Computed values

Formula, Symmetry, Functional, Atomic volume [Å³/atom]
orthorhombic Cd2ZnSe3, Cmc21, r2SCAN+rVV10, 26.3
monoclinic CaNi2(O2)(PO4)2, C2/m, r2SCAN+U, 11.2